First-principles data

Task: estimate the rVV10 result for ScHBrI [R3m].
Answer: effective mass of electrons 1.20 m_e